Relaxed structures from a DFT study of these cases:
- tricarbonyl(cycloheptatriene)molybdenum adsorbed on a full inhibitor layer of acetylacetone (enol) (bound by Hacac → C5H7O2* + ½ H2; 3.4 per nm²) on bare TiN(100)
- the reaction Mo(cht)(CO)3 → Mo(cht)(CO)2* + CO* (Mo(cht)(CO)3 = tricarbonyl(cycloheptatriene)molybdenum) at a full inhibitor layer of acetylacetone (enol) (bound by Hacac → C5H7O2* + ½ H2; 3.4 per nm²) on bare TiN(100)
- the reaction Mo(cht)(CO)3 → C10H7MoO3* + H* (by C-H scission, on the surface's metal atoms; Mo(cht)(CO)3 = tricarbonyl(cycloheptatriene)molybdenum) at a full inhibitor layer of acetylacetone (enol) (bound by Hacac → C5H7O2* + ½ H2; 3.4 per nm²) on bare TiN(100)
- the reaction [C5H7O2]* + Mo(cht)(CO)3 → [C5H7O2]Mo(cht)(CO)2* + CO (Mo(cht)(CO)3 = tricarbonyl(cycloheptatriene)molybdenum) at a full inhibitor layer of acetylacetone (enol) (bound by Hacac → C5H7O2* + ½ H2; 3.4 per nm²) on bare TiN(100)
- tricarbonyl(cycloheptatriene)molybdenum adsorbed on a full inhibitor layer of acetylacetone (enol) (bound by Hacac → C5H7O2* + ½ H2; 3.4 per nm²), less one molecule per cell, on bare TiN(100)
- the reaction Mo(cht)(CO)3 → Mo(cht)(CO)2* + CO* (and then CO leaves to the gas; Mo(cht)(CO)3 = tricarbonyl(cycloheptatriene)molybdenum) at a full inhibitor layer of acetylacetone (enol) (bound by Hacac → C5H7O2* + ½ H2; 3.4 per nm²), less one molecule per cell, on bare TiN(100)
- the reaction [C5H7O2]* + Mo(cht)(CO)3 → [C5H7O2]Mo(cht)(CO)2* + CO (Mo(cht)(CO)3 = tricarbonyl(cycloheptatriene)molybdenum) at a full inhibitor layer of acetylacetone (enol) (bound by Hacac → C5H7O2* + ½ H2; 3.4 per nm²), less one molecule per cell, on bare TiN(100)
- the reaction Mo(cht)(CO)3 → C10H7MoO3* + H* (by C-H scission, on the surface's metal atoms; Mo(cht)(CO)3 = tricarbonyl(cycloheptatriene)molybdenum) at a full inhibitor layer of acetylacetone (enol) (bound by Hacac → C5H7O2* + ½ H2; 3.4 per nm²), less one molecule per cell, on bare TiN(100)

They can include metastable forms and reference structures, such as a clean host or a free molecule. Learned potentials proposed many of the starting structures, and made any amorphous part.

A slab (C35H43MoN80O13Ti80, net moment 1 μB), relaxed in r2SCAN+rVV10 with the first 80 atoms held:
252
Lattice="13.3585 0 0 0 13.3585 0 0 0 30" pbc="T T F"
N 0 0 6
N 6.679 0 6
Ti 4.676 0.668 6
Ti 11.355 0.668 6
N 2.672 1.336 6
N 9.351 1.336 6
Ti 0.668 2.004 6
Ti 7.347 2.004 6
N 5.343 2.672 6
N 12.023 2.672 6
Ti 3.34 3.34 6
Ti 10.019 3.34 6
N 1.336 4.008 6
N 8.015 4.008 6
Ti 6.011 4.676 6
Ti 12.691 4.676 6
N 4.008 5.343 6
N 10.687 5.343 6
Ti 2.004 6.011 6
Ti 8.683 6.011 6
N 0 6.679 6
N 6.679 6.679 6
Ti 4.676 7.347 6
Ti 11.355 7.347 6
N 2.672 8.015 6
N 9.351 8.015 6
Ti 0.668 8.683 6
Ti 7.347 8.683 6
N 5.343 9.351 6
N 12.023 9.351 6
Ti 3.34 10.019 6
Ti 10.019 10.019 6
N 1.336 10.687 6
N 8.015 10.687 6
Ti 6.011 11.355 6
Ti 12.691 11.355 6
N 4.008 12.023 6
N 10.687 12.023 6
Ti 2.004 12.691 6
Ti 8.683 12.691 6
Ti 0 0 8.112
Ti 6.679 0 8.112
N 4.676 0.668 8.112
N 11.355 0.668 8.112
Ti 2.672 1.336 8.112
Ti 9.351 1.336 8.112
N 0.668 2.004 8.112
N 7.347 2.004 8.112
Ti 5.343 2.672 8.112
Ti 12.023 2.672 8.112
N 3.34 3.34 8.112
N 10.019 3.34 8.112
Ti 1.336 4.008 8.112
Ti 8.015 4.008 8.112
N 6.011 4.676 8.112
N 12.691 4.676 8.112
Ti 4.008 5.343 8.112
Ti 10.687 5.343 8.112
N 2.004 6.011 8.112
N 8.683 6.011 8.112
Ti 0 6.679 8.112
Ti 6.679 6.679 8.112
N 4.676 7.347 8.112
N 11.355 7.347 8.112
Ti 2.672 8.015 8.112
Ti 9.351 8.015 8.112
N 0.668 8.683 8.112
N 7.347 8.683 8.112
Ti 5.343 9.351 8.112
Ti 12.023 9.351 8.112
N 3.34 10.019 8.112
N 10.019 10.019 8.112
Ti 1.336 10.687 8.112
Ti 8.015 10.687 8.112
N 6.011 11.355 8.112
N 12.691 11.355 8.112
Ti 4.008 12.023 8.112
Ti 10.687 12.023 8.112
N 2.004 12.691 8.112
N 8.683 12.691 8.112
N 6.68 0.004 10.245
N 13.356 0.003 10.245
Ti 4.644 0.658 10.213
Ti 11.319 0.651 10.221
Ti 0.698 2.008 10.234
Ti 7.382 2.011 10.233
N 5.345 2.672 10.236
N 12.023 2.669 10.238
Ti 3.308 3.341 10.226
Ti 9.989 3.339 10.232
Ti 6.046 4.685 10.221
Ti 12.724 4.682 10.222
N 4.007 5.343 10.241
N 10.687 5.342 10.242
Ti 1.974 6.021 10.227
Ti 8.649 5.997 10.222
Ti 11.376 7.344 10.224
Ti 4.674 7.351 10.23
N 9.356 8.014 10.24
Ti 0.691 8.673 10.226
Ti 7.349 8.687 10.215
N 5.335 9.353 10.239
N 12.02 9.353 10.241
Ti 3.314 10.033 10.229
Ti 9.99 10.056 10.213
N 8.008 10.688 10.23
Ti 6.024 11.348 10.229
Ti 12.698 11.348 10.236
Ti 2.02 12.682 10.227
Ti 8.697 12.673 10.23
N 2.672 1.334 10.263
N 9.352 1.331 10.266
N 1.335 4.01 10.27
N 8.015 4.005 10.268
N 6.673 6.686 10.259
N 13.355 6.684 10.261
N 2.677 8.016 10.263
N 1.331 10.687 10.271
N 4.014 12.017 10.257
N 10.694 12.02 10.259
Ti 5.354 2.672 12.206
Ti 12.029 2.671 12.211
Ti 4.011 5.353 12.216
Ti 10.685 5.351 12.218
Ti 9.345 8.022 12.216
Ti 5.343 9.351 12.226
Ti 12.019 9.355 12.223
Ti 0.001 13.348 12.227
Ti 6.686 13.352 12.228
N 4.702 0.675 12.292
N 11.38 0.671 12.307
N 10.037 3.348 12.34
N 3.358 3.351 12.329
N 5.987 4.672 12.323
N 12.665 4.67 12.324
N 2.017 6.007 12.302
N 8.703 6.022 12.326
N 4.677 7.349 12.329
N 0.651 8.693 12.302
N 7.347 8.691 12.31
N 3.352 10.017 12.302
N 10.014 9.999 12.325
N 6.018 11.354 12.33
N 12.693 11.355 12.343
N 1.99 12.698 12.315
N 8.663 12.683 12.324
Ti 9.35 1.343 12.405
Ti 2.669 1.352 12.391
N 0.655 1.992 12.365
N 7.333 1.989 12.361
Ti 1.333 4.019 12.434
Ti 8.008 4.014 12.434
Ti 6.678 6.678 12.414
Ti 13.354 6.682 12.414
N 11.328 7.359 12.353
Ti 2.664 8.013 12.422
Ti 1.333 10.677 12.445
Ti 8.005 10.673 12.438
Ti 3.992 12.032 12.386
Ti 10.663 12.021 12.402
H 7.975 10.588 14.21
O 9.657 1.203 14.389
O 2.993 1.291 14.39
O 1.238 4.093 14.42
O 7.887 4.057 14.422
O 6.746 6.702 14.362
O 13.333 6.677 14.363
O 2.673 8.018 14.363
O 1.443 10.629 14.413
O 10.698 11.938 14.383
O 4.071 12.044 14.363
H 11.937 3.081 14.795
H 5.274 3.258 14.845
C 4.02 1.521 15.104
H 3.559 3.622 15.123
C 10.654 1.394 15.162
H 10.266 3.508 15.175
H 6.379 11.127 15.348
C 4.793 12.519 15.299
C 11.07 2.818 15.421
C 4.374 2.959 15.403
C 11.26 12.357 15.438
C 4.847 0.52 15.63
C 0.808 4.128 15.617
C 13.173 6.434 15.595
C 6.955 6.621 15.612
C 2.836 8.274 15.596
C 1.974 10.634 15.571
C 7.655 4.215 15.661
H 1.843 12.76 15.669
C 11.369 0.36 15.773
H 0.833 2.005 15.833
H 12.732 10.878 15.772
H 7.793 2.101 15.937
H 4.183 6.648 15.911
H 11.603 7.83 15.949
H 7.574 8.599 16.02
C 5.625 11.533 16.038
H 5.847 8.372 16.14
C 0.167 5.225 16.21
C 2.566 9.516 16.181
C 7.299 5.433 16.265
H 4.99 10.698 16.347
C 11.869 11.295 16.299
H 5.57 0.818 16.379
C 1.027 2.888 16.445
H 11.41 2.964 16.447
C 3.355 7.138 16.431
C 12.558 7.543 16.402
C 6.805 7.904 16.375
H 13.211 8.419 16.352
H 11.146 10.487 16.418
C 1.893 11.916 16.356
C 7.826 3.004 16.546
H 4.636 3.086 16.456
H 2.56 6.392 16.538
H 8.302 10.64 16.516
H 8.483 12.953 16.544
H 12.035 0.621 16.587
H 2.072 2.826 16.759
H 6.117 11.964 16.906
H 8.803 3.043 17.038
H 1 11.917 16.985
H 2.753 12.031 17.016
H 2.857 9.635 17.219
H 0.404 2.878 17.338
H 7.069 2.967 17.331
H 13.277 5.127 17.259
H 7.286 5.448 17.348
H 12.166 11.658 17.282
H 12.4 7.272 17.444
H 3.675 7.458 17.422
C 8.801 11.051 17.388
C 8.918 12.435 17.392
H 6.891 7.774 17.453
H 8.998 9.069 18.154
H 9.339 0.982 18.269
C 9.265 10.1 18.353
C 9.458 13.276 18.433
O 5.703 0.723 19.064
O 5.382 9.956 19.132
C 6.503 13.253 19.21
C 6.307 10.634 19.274
Mo 7.838 11.866 19.438
C 9.865 10.356 19.596
C 10.025 12.898 19.644
H 10.038 9.485 20.218
C 10.26 11.582 20.157
H 10.298 0.351 20.309
H 10.653 11.539 21.165
C 7.426 12.031 21.371
O 7.172 12.16 22.487

A slab (C35H43MoN80O13Ti80), relaxed in r2SCAN+rVV10 with the first 80 atoms held:
252
Lattice="13.3585 0 0 0 13.3585 0 0 0 30" pbc="T T F"
N 0 0 6
N 6.679 0 6
Ti 4.676 0.668 6
Ti 11.355 0.668 6
N 2.672 1.336 6
N 9.351 1.336 6
Ti 0.668 2.004 6
Ti 7.347 2.004 6
N 5.343 2.672 6
N 12.023 2.672 6
Ti 3.34 3.34 6
Ti 10.019 3.34 6
N 1.336 4.008 6
N 8.015 4.008 6
Ti 6.011 4.676 6
Ti 12.691 4.676 6
N 4.008 5.343 6
N 10.687 5.343 6
Ti 2.004 6.011 6
Ti 8.683 6.011 6
N 0 6.679 6
N 6.679 6.679 6
Ti 4.676 7.347 6
Ti 11.355 7.347 6
N 2.672 8.015 6
N 9.351 8.015 6
Ti 0.668 8.683 6
Ti 7.347 8.683 6
N 5.343 9.351 6
N 12.023 9.351 6
Ti 3.34 10.019 6
Ti 10.019 10.019 6
N 1.336 10.687 6
N 8.015 10.687 6
Ti 6.011 11.355 6
Ti 12.691 11.355 6
N 4.008 12.023 6
N 10.687 12.023 6
Ti 2.004 12.691 6
Ti 8.683 12.691 6
Ti 0 0 8.112
Ti 6.679 0 8.112
N 4.676 0.668 8.112
N 11.355 0.668 8.112
Ti 2.672 1.336 8.112
Ti 9.351 1.336 8.112
N 0.668 2.004 8.112
N 7.347 2.004 8.112
Ti 5.343 2.672 8.112
Ti 12.023 2.672 8.112
N 3.34 3.34 8.112
N 10.019 3.34 8.112
Ti 1.336 4.008 8.112
Ti 8.015 4.008 8.112
N 6.011 4.676 8.112
N 12.691 4.676 8.112
Ti 4.008 5.343 8.112
Ti 10.687 5.343 8.112
N 2.004 6.011 8.112
N 8.683 6.011 8.112
Ti 0 6.679 8.112
Ti 6.679 6.679 8.112
N 4.676 7.347 8.112
N 11.355 7.347 8.112
Ti 2.672 8.015 8.112
Ti 9.351 8.015 8.112
N 0.668 8.683 8.112
N 7.347 8.683 8.112
Ti 5.343 9.351 8.112
Ti 12.023 9.351 8.112
N 3.34 10.019 8.112
N 10.019 10.019 8.112
Ti 1.336 10.687 8.112
Ti 8.015 10.687 8.112
N 6.011 11.355 8.112
N 12.691 11.355 8.112
Ti 4.008 12.023 8.112
Ti 10.687 12.023 8.112
N 2.004 12.691 8.112
N 8.683 12.691 8.112
N 0 0.006 10.24
N 6.679 0.004 10.246
Ti 4.645 0.663 10.227
Ti 11.315 0.655 10.225
Ti 0.697 2.011 10.227
Ti 7.378 2.012 10.238
N 5.343 2.672 10.241
N 12.017 2.669 10.249
Ti 3.316 3.33 10.242
Ti 6.039 4.686 10.218
Ti 12.703 4.686 10.234
N 4.005 5.342 10.241
Ti 1.973 6.019 10.226
Ti 8.668 5.99 10.221
N 6.675 6.682 10.249
Ti 11.38 7.32 10.22
Ti 4.671 7.353 10.222
N 9.362 8.016 10.238
Ti 0.7 8.669 10.223
Ti 7.352 8.683 10.214
N 12.027 9.346 10.233
N 5.341 9.354 10.238
Ti 3.321 10.035 10.222
Ti 9.999 10.061 10.239
N 8.012 10.69 10.206
Ti 6.023 11.351 10.24
Ti 12.707 11.35 10.209
Ti 2.027 12.688 10.226
Ti 8.702 12.682 10.244
N 2.672 1.335 10.271
N 9.349 1.337 10.284
Ti 9.997 3.346 10.258
N 1.332 4.011 10.26
N 8.013 4.006 10.273
N 10.686 5.337 10.261
N 0 6.681 10.27
N 2.68 8.014 10.263
N 1.338 10.686 10.259
N 4.016 12.021 10.259
N 10.695 12.022 10.261
Ti 5.324 2.671 12.233
Ti 12.002 2.664 12.231
Ti 4.008 5.365 12.217
Ti 9.358 8.012 12.209
Ti 5.346 9.349 12.221
Ti 12.024 9.35 12.21
Ti 6.67 13.349 12.221
Ti 0.006 13.352 12.211
N 4.697 0.673 12.335
N 11.374 0.673 12.339
N 0.653 1.992 12.326
N 7.334 1.995 12.339
N 5.975 4.685 12.297
N 12.67 4.669 12.315
N 2.021 6.008 12.306
N 8.69 6.03 12.287
N 4.674 7.347 12.318
N 11.352 7.37 12.322
N 0.662 8.684 12.297
N 7.35 8.677 12.279
N 3.358 10.014 12.295
N 10.055 9.989 12.331
Ti 8.032 10.68 12.323
N 6.01 11.354 12.333
N 12.709 11.352 12.284
N 1.99 12.694 12.31
N 8.678 12.685 12.324
Ti 2.672 1.318 12.434
N 10.023 3.332 12.391
N 3.352 3.355 12.366
Ti 1.347 3.991 12.396
Ti 8.004 4.017 12.415
Ti 10.693 5.362 12.35
Ti 0.017 6.678 12.435
Ti 6.7 6.7 12.441
Ti 2.677 8.028 12.429
Ti 1.343 10.687 12.423
Ti 4.009 12.019 12.413
Ti 10.716 12.02 12.41
Ti 9.341 1.3 12.485
O 6.748 6.91 14.334
O 2.727 1.26 14.445
O 1.105 4.091 14.366
O 7.601 4.258 14.391
O 10.529 5.615 14.422
O 13.354 6.697 14.421
O 2.657 8.09 14.368
C 8.149 10.326 14.421
O 1.342 10.652 14.364
O 10.933 11.908 14.354
O 4.062 12.03 14.376
O 9.262 0.984 14.477
H 4.804 3.083 14.546
H 6.294 2.079 14.646
H 12.068 2.373 14.848
H 0.378 1.761 15.032
C 5.73 2.881 15.117
C 0.177 3.892 15.215
C 6.552 4.117 15.213
C 13.018 2.492 15.399
C 9.793 5.465 15.366
C 12.912 6.267 15.535
C 6.331 6.6 15.524
O 8.298 9.972 15.499
C 9.033 0.428 15.599
C 3.182 1.226 15.63
C 2.427 8.184 15.613
C 1.46 10.505 15.62
C 10.68 11.902 15.6
C 4.363 12.363 15.562
H 6.925 0.434 15.836
H 11.468 7.786 15.841
H 5.242 8.385 15.814
H 5.944 10.951 15.772
C 6.059 5.275 15.891
H 12.122 10.344 15.876
H 2.767 3.296 16.002
C 12.962 4.93 15.952
H 0.208 12.194 16.004
H 5.394 2.529 16.091
H 3.625 6.48 16.057
C 3.991 0.21 16.164
C 1.929 9.337 16.239
C 9.802 12.783 16.211
C 7.803 0.843 16.347
H 1.905 6.234 16.277
H 7.705 1.929 16.366
H 12.738 2.296 16.434
Mo 8.381 4.857 16.391
C 2.715 6.955 16.425
C 12.254 7.288 16.412
C 5.949 7.767 16.379
C 11.274 10.776 16.404
C 5.117 11.344 16.365
C 2.791 2.354 16.55
H 10.52 9.995 16.531
C 1.059 11.685 16.46
H 1.887 12.398 16.485
H 6.818 8.389 16.598
H 4.449 10.505 16.579
H 12.992 8.048 16.683
C 9.571 3.402 16.795
H 12.339 4.66 16.796
H 5.443 5.103 16.769
H 1.782 2.178 16.933
O 10.317 2.558 17.1
H 4.303 0.344 17.192
H 9.572 12.579 17.249
H 11.825 6.851 17.313
H 5.49 7.457 17.314
H 1.883 9.315 17.321
H 5.497 11.745 17.304
H 7.805 0.456 17.365
H 3.461 2.428 17.406
H 11.58 11.103 17.398
H 2.805 7.166 17.49
H 0.819 11.403 17.485
H 9.07 7.067 17.952
C 8.523 6.176 18.247
H 10.384 5.116 18.406
C 9.306 5.003 18.479
H 7.416 2.37 18.98
C 7.291 6.457 18.975
H 5.401 3.671 19.119
H 7.097 7.515 19.127
C 7.484 3.432 19.193
C 6.361 4.171 19.236
C 6.341 5.603 19.427
C 8.835 4.003 19.515
H 9.566 3.198 19.598
H 5.449 6.032 19.875
H 8.785 4.51 20.49

A slab (C34H43MoN80O12Ti80), relaxed in r2SCAN+rVV10 with the first 80 atoms held:
250
Lattice="13.3585 0 0 0 13.3585 0 0 0 30" pbc="T T F"
N 0 0 6
N 6.679 0 6
Ti 4.676 0.668 6
Ti 11.355 0.668 6
N 2.672 1.336 6
N 9.351 1.336 6
Ti 0.668 2.004 6
Ti 7.347 2.004 6
N 5.343 2.672 6
N 12.023 2.672 6
Ti 3.34 3.34 6
Ti 10.019 3.34 6
N 1.336 4.008 6
N 8.015 4.008 6
Ti 6.011 4.676 6
Ti 12.691 4.676 6
N 4.008 5.343 6
N 10.687 5.343 6
Ti 2.004 6.011 6
Ti 8.683 6.011 6
N 0 6.679 6
N 6.679 6.679 6
Ti 4.676 7.347 6
Ti 11.355 7.347 6
N 2.672 8.015 6
N 9.351 8.015 6
Ti 0.668 8.683 6
Ti 7.347 8.683 6
N 5.343 9.351 6
N 12.023 9.351 6
Ti 3.34 10.019 6
Ti 10.019 10.019 6
N 1.336 10.687 6
N 8.015 10.687 6
Ti 6.011 11.355 6
Ti 12.691 11.355 6
N 4.008 12.023 6
N 10.687 12.023 6
Ti 2.004 12.691 6
Ti 8.683 12.691 6
Ti 0 0 8.112
Ti 6.679 0 8.112
N 4.676 0.668 8.112
N 11.355 0.668 8.112
Ti 2.672 1.336 8.112
Ti 9.351 1.336 8.112
N 0.668 2.004 8.112
N 7.347 2.004 8.112
Ti 5.343 2.672 8.112
Ti 12.023 2.672 8.112
N 3.34 3.34 8.112
N 10.019 3.34 8.112
Ti 1.336 4.008 8.112
Ti 8.015 4.008 8.112
N 6.011 4.676 8.112
N 12.691 4.676 8.112
Ti 4.008 5.343 8.112
Ti 10.687 5.343 8.112
N 2.004 6.011 8.112
N 8.683 6.011 8.112
Ti 0 6.679 8.112
Ti 6.679 6.679 8.112
N 4.676 7.347 8.112
N 11.355 7.347 8.112
Ti 2.672 8.015 8.112
Ti 9.351 8.015 8.112
N 0.668 8.683 8.112
N 7.347 8.683 8.112
Ti 5.343 9.351 8.112
Ti 12.023 9.351 8.112
N 3.34 10.019 8.112
N 10.019 10.019 8.112
Ti 1.336 10.687 8.112
Ti 8.015 10.687 8.112
N 6.011 11.355 8.112
N 12.691 11.355 8.112
Ti 4.008 12.023 8.112
Ti 10.687 12.023 8.112
N 2.004 12.691 8.112
N 8.683 12.691 8.112
N 0.003 0.007 10.239
N 6.677 0.005 10.236
Ti 4.644 0.667 10.226
Ti 11.32 0.658 10.228
Ti 0.696 2.012 10.226
Ti 7.372 2.013 10.24
N 5.342 2.676 10.242
N 12.018 2.671 10.25
Ti 3.315 3.33 10.24
Ti 6.041 4.693 10.22
Ti 12.702 4.686 10.237
N 4.004 5.342 10.242
Ti 1.972 6.021 10.229
Ti 8.672 5.988 10.224
Ti 11.378 7.317 10.226
Ti 4.669 7.354 10.223
N 9.363 8.014 10.233
Ti 0.691 8.67 10.229
Ti 7.343 8.653 10.194
N 12.031 9.344 10.234
N 5.341 9.353 10.234
Ti 3.32 10.029 10.22
Ti 10.031 10.048 10.214
N 8.013 10.687 10.234
Ti 5.993 11.361 10.218
Ti 12.707 11.353 10.207
N 10.698 12.022 10.249
Ti 2.032 12.686 10.228
Ti 8.711 12.706 10.214
N 2.671 1.335 10.272
N 9.349 1.341 10.285
Ti 9.996 3.343 10.26
N 1.332 4.012 10.259
N 8.012 4.005 10.277
N 10.685 5.334 10.261
N -0.001 6.681 10.274
N 6.676 6.68 10.255
N 2.676 8.014 10.265
N 1.337 10.686 10.259
N 4.011 12.02 10.259
Ti 5.324 2.671 12.235
Ti 12.004 2.661 12.233
Ti 4.007 5.37 12.217
Ti 9.353 8.02 12.204
Ti 5.355 9.349 12.214
Ti 12.024 9.352 12.213
Ti 8.031 10.69 12.21
Ti 6.67 13.344 12.209
Ti 0.004 13.353 12.212
N 4.697 0.672 12.331
N 11.371 0.671 12.346
N 0.654 1.992 12.324
N 7.328 1.991 12.338
N 5.975 4.688 12.3
N 12.67 4.668 12.315
N 2.021 6.01 12.314
N 8.693 6.029 12.289
N 4.678 7.351 12.32
N 11.348 7.374 12.331
N 0.659 8.683 12.303
N 7.362 8.709 12.303
N 3.36 10.015 12.289
N 10.016 10.002 12.348
N 6.041 11.343 12.345
N 12.704 11.355 12.284
N 1.991 12.696 12.312
N 8.671 12.66 12.309
Ti 2.673 1.316 12.445
N 10.018 3.324 12.395
N 3.35 3.356 12.361
Ti 1.349 3.991 12.394
Ti 7.998 4.011 12.429
Ti 10.689 5.359 12.356
Ti 0.015 6.679 12.448
Ti 2.678 8.035 12.432
Ti 1.341 10.691 12.419
Ti 4.006 12.017 12.411
Ti 10.72 12.025 12.376
Ti 9.339 1.302 12.454
Ti 6.702 6.693 12.455
O 6.795 6.862 14.331
O 2.727 1.253 14.449
O 1.116 4.076 14.359
O 7.589 4.215 14.396
O 10.548 5.571 14.423
O 13.35 6.698 14.444
O 2.679 8.119 14.373
O 1.329 10.645 14.353
O 10.903 11.929 14.354
O 4.05 12.022 14.358
O 9.134 0.918 14.485
H 6.154 2.109 14.61
H 4.724 3.199 14.557
H 12.051 2.389 14.818
H 0.347 1.74 15
C 5.641 2.93 15.11
H 10.373 9.433 15.11
C 0.187 3.875 15.209
C 6.543 4.108 15.235
C 10.151 11.53 15.303
C 8.679 0.207 15.428
C 13.002 2.483 15.371
C 9.843 5.359 15.382
C 12.955 6.252 15.57
C 6.478 6.584 15.561
C 2.432 8.204 15.616
C 1.342 10.467 15.61
C 4.28 12.299 15.574
C 3.105 1.164 15.66
H 6.597 0.444 15.83
H 5.981 11.036 15.789
C 9.087 12.263 15.799
H 5.499 8.418 15.929
C 10.492 10.192 15.89
C 13.001 4.909 15.967
C 6.145 5.28 15.95
H 13.138 11.867 15.976
H 5.3 2.561 16.077
H 2.704 3.233 16.057
H 2.133 6.165 16.116
H 11.326 7.497 16.091
C 3.848 0.108 16.21
H 3.805 6.682 16.195
C 1.857 9.324 16.237
H 11.545 10.18 16.18
C 7.556 0.751 16.262
H 7.588 1.839 16.294
C 5.067 11.276 16.342
H 12.714 2.28 16.403
Mo 8.433 4.726 16.392
C 2.783 6.99 16.425
C 6.242 7.784 16.424
H 4.477 10.359 16.411
C 0.735 11.576 16.421
H 1.391 12.451 16.366
C 12.311 7.245 16.49
H 12.911 8.156 16.509
H 7.155 8.378 16.525
C 2.709 2.283 16.591
H 8.559 11.834 16.64
C 9.55 3.184 16.717
H 9.874 9.926 16.746
H 12.393 4.639 16.823
H 5.556 5.139 16.852
H 1.696 2.111 16.963
O 10.238 2.281 16.985
H 4.1 0.202 17.259
H 7.594 0.35 17.275
H 1.759 9.279 17.314
H 5.326 11.61 17.346
H 5.883 7.514 17.414
H 3.369 2.337 17.456
H 12.186 6.853 17.498
H 2.676 7.148 17.498
H 0.597 11.308 17.467
H 9.231 6.832 18.053
C 8.642 5.955 18.306
H 10.456 4.808 18.402
C 9.374 4.737 18.474
H 7.36 2.177 18.896
C 7.482 3.225 19.146
H 5.412 3.561 19.113
C 7.431 6.26 19.057
C 6.395 4.012 19.235
H 7.291 7.319 19.259
H 9.555 2.873 19.509
C 8.865 3.716 19.471
C 6.442 5.435 19.48
H 5.576 5.887 19.956
H 8.852 4.181 20.468
